Computed values

[HSE06] Cd3ZnSe3Te in R3m, neutral Te vacancy, 32-atom cell: average outward relaxation of the first-neighbor shell around the defect = -0.378 Å, maximum change in position of a host atom = 0.703 Å
[r2SCAN] tetragonal Ba4SnP in P4/mmm, #123, neutral P-on-Sn antisite, 24-atom cell: average outward relaxation of the first-neighbor shell around the defect = -0.116 Å, maximum change in position of a host atom = 0.116 Å